First-principles data

| Compound | Case | Functional | Remark | Bader atomic charge Q of the attacked tantalum centre [e] | AIM charge on the departing nitrogen atom [e] | Bader effective charge of the Br atom originating from the molecule [e] | Bader charge on the transferred H atom [e] |
|---|---|---|---|---|---|---|---|
| non-crystalline Ta3N5 | reaction Ta-N + HBr → Ta-Br + H-N of one molecule with one Ta-N bond, at one 1.94 Å Ta–N bond chosen for a low-energy product, with the attacked Ta bonded to 5 N and the leaving N bonded to 3 Ta at 100° and 102° to the bond, in the product | r2SCAN+rVV10 | a learned potential made the glass; other bonds change too; the molecule falls apart with no barrier; the attacked bond doesn't fully break | 2.61 | -1.48 | -0.60 | 0.46 |